Calculated properties

At the HISS+SOC level, SnMgSSe (P-4m2) shows a theoretical lowest direct bandgap of 0.880 eV. At the HISS+SOC level, PtTiS3Se (P3m1, No. 156) ((0001)-plane biaxial strain: +1.6%) shows a theoretical lowest direct bandgap of 0.836 eV. At the PBE0 level, ordered Sn0.125Si0.875 (R3m, No. 160) shows a theoretical lowest direct bandgap of 1.673 eV. According to HISS, CdBaPH (P63mc, No. 186) has a theoretical lowest direct bandgap of 2.455 eV. According to DFT-r2SCAN, InGa4P5 (R3m) (+2% uniaxial strain along [0001]) has a theoretical lowest direct bandgap of 1.427 eV. At the DFT (LDA) level, InGa4PAs4 (R3m) (at 1 GPa) (remark: doubtful: the gap is so narrow that the bands may be crossed or inverted) shows a theoretical lowest direct bandgap of 0.056 eV. According to DFT-HSE06, calcium hafnate (Cmcm, No. 63) has a theoretical lowest direct bandgap of 4.910 eV. According to DFT-HSE06, PdLaSb (F-43m, No. 216) has a theoretical lowest direct bandgap of 1.340 eV and a directional harmonic mean hole mass ⟨1/mh*⟩⁻¹ of 0.166 mₑ.